{"formula": "clean ruthenium (0001) versus OH-terminated amorphous Al2O3 (7.2 OH/nm²)", "case": "initial uptake of isopropoxodimethylaluminium after the inhibitor bis(dimethylamino)dimethylsilane (100 Pa; a layer with a one-molecule gap in each cell wherever it stays), precursor at 10 Pa", "xc": "transition-state theory on r²SCAN+rVV10 (no better than guessing on published processes)", "remark": "this method missed its lab check on sticking probabilities; first steps on ideal surfaces, not a film's selectivity; one patch of a glass that a learned potential made; the slab has a lower form; this approach missed its lab check on selectivity; uptake on Ru(0001) may be too high", "lg of the substrate-to-substrate uptake rate ratio, Ru(0001) divided by Al2O3, T = 150 °C": 0.0}